Simulation summary

Compound, Case, Functional, Remark, Smallest-magnitude principal value of the ¹¹B hyperfine tensor [MHz], Middle ¹¹B hyperfine tensor eigenvalue (ordered by magnitude) [MHz], Largest-magnitude principal value of the ¹¹B hyperfine tensor [MHz], Core polarisation term of the ¹¹B isotropic HFCC [MHz]
hexagonal boron nitride, "V_N-Al_B, at the measured lattice, charge 0, spin 1/2, about C2 symmetry, nucleus: B with 3 N at 1.44 Å, 2.47 Å from the atom with the most spin, mean of 2 alike", HSE06, in a test radical the isotropic part was over 25% off the all-electron value, 12.3, 12.7, 17.7, -1.21